Computed values

## hexagonal GaN, iron-cadmium pair (Fe_Ga–Cd_Ga), charge 0, spin 2, about C1 symmetry, nucleus: Ga with 4 N at 1.93 to 1.96 Å, 3.23 Å from the atom with the most spin
HSE06 results
remark: the isotropic part lacks core polarization
isotropic hyperfine parameter a(⁶⁹Ga): 22.8 MHz
axial hyperfine coupling constant b of ⁶⁹Ga (with A∥ = a + 2b): 1.89 MHz